Calculated properties

compound; symmetry; functional; remark; mean Si-site bond distance (CN = 3) [angstrom]
MoCrSi2S2; P2/m; DFT (PBEsol); not the ground state; 2.509